With r2SCAN meta-GGA, we obtain for the (100) surface of TiTa2Si2 (space group P4/mbm) (13.2 Å film) a mean distance to the nearest neighbour of 2.512 Å, a distance between the film's outermost nuclei of 11.81 Å and a shortest distance between two atoms of 2.400 Å.
With r2SCAN meta-GGA, we obtain for the (100) surface plane of layered perovskite Sr<sub>2</sub>RuO<sub>4</sub> (space group I4/mmm) (5.7 Å thick film) a mean distance to the nearest neighbour of 2.132 Å, a distance between the film's outermost nuclei of 4.143 Å and a shortest distance between two atoms of 1.915 Å.
Calculations on the (010) surface plane of KGeF<sub>2</sub>Cl (space group P2<sub>1</sub>/m) (8.8 Å thick film) with HSE06 hybrid DFT yield a mean distance to the nearest neighbour of 2.101 Å, a distance between the film's outermost nuclei of 8.668 Å and a shortest distance between two atoms of 1.811 Å.
Calculations on the (100) surface plane of CaTi<sub>2</sub>Ga<sub>4</sub> (space group I4/mmm) (10.2 Å thick film) with r2SCAN meta-GGA yield a mean distance to the nearest neighbour of 2.687 Å, a distance between the film's outermost nuclei of 9.440 Å and a shortest distance between two atoms of 2.496 Å.